Calculated properties

LAK on r2SCAN geometries predicts that an In atom (neighbours O at 2.12, 2.14, 2.16, 2.16, 2.25 and 2.33 Å; nearest metal Ga at 3.08 Å; 4.63 Å from the defect) at an O vacancy (charge +1; the missing O was bonded to 1 In, 1 Ga and 1 Zn; nearest metals Ga at 1.7 Å, In at 2.2 Å, Zn at 3.0 Å, Zn at 3.4 Å and Zn at 3.8 Å) in low-density amorphous InGaZnO4 (5.24 g/cm³) (remark: not checked against measurements; a learned potential made the glass; the isotropic part lacks core polarization; this form is never the stable one in HSE06) has a ¹¹⁵In hyperfine tensor average (A_xx + A_yy + A_zz)/3 of -22.4 MHz, a principal ¹¹⁵In hyperfine coupling constant of least magnitude of -22.1 MHz, a ¹¹⁵In HFCC (intermediate-magnitude principal component) of -22.1 MHz and a largest-magnitude principal value of the ¹¹⁵In hyperfine tensor of -22.9 MHz.